## amorphous In-Ga-Zn-O (In:Ga:Zn = 1:3:6), O atom (bonded to 2 In and 2 Zn; 2.76 Å from the defect) at an O vacancy holding one H (charge -1; as H on metal; the missing O was bonded to 1 In and 2 Zn; nearest metals Zn at 1.8 Å, In at 2.1 Å, Zn at 2.8 Å, Zn at 2.8 Å and Zn at 3.0 Å)
DFT (r2SCAN) results
remark: such values missed their lab check; a learned potential made the glass; it may ionize in a larger cell; metals trap two of the electrons, and in HSE06 such forms are almost never as stable as charge +1
oxygen-17 quadrupolar coupling C_Q: -2.11 MHz
quadrupolar asymmetry parameter η_Q: 0.75

## non-crystalline In-Ga oxide of metal composition In:Ga = 1:5, O atom (bonded to 3 Ga at 1.81 to 2.04 Å), defect-free, quenched sample 2
LAK on r2SCAN geometries results
remark: such values missed their lab check; a learned potential made the glass
oxygen-17 quadrupolar coupling C_Q: 4.47 MHz

## amorphous InGaZnO4 quenched at 3 K/ps, O atom (bonded to 1 Ga and 2 Zn; to 1 Ga and 3 Zn without the defect; 2.63 Å from the defect) at an O vacancy holding one H (charge -1; as H on metal; the missing O was bonded to 2 Ga and 2 Zn; nearest metals Zn at 1.3 Å, Zn at 1.6 Å, Ga at 2.3 Å, In at 2.8 Å and Ga at 3.2 Å)
DFT (r2SCAN) results
remark: such values missed their lab check; a learned potential made the glass; it may ionize in a larger cell; metals trap two of the electrons, and in HSE06 such forms are almost never as stable as charge +1
oxygen-17 quadrupolar coupling C_Q: -3.17 MHz
quadrupolar asymmetry parameter η_Q: 0.74

## amorphous In-Ga-Zn-O (In:Ga:Zn = 5:1:3), O atom (bonded to 2 In and 1 Ga; 2.91 Å from the defect) at an O vacancy holding two H (charge 0; as two H on metals; the missing O was bonded to 3 In and 1 Zn; nearest metals In at 1.9 Å, In at 2.5 Å, In at 2.5 Å, Zn at 2.6 Å and In at 3.6 Å)
LAK on r2SCAN geometries results
remark: such values missed their lab check; a learned potential made the glass
oxygen-17 quadrupolar coupling C_Q: 4.89 MHz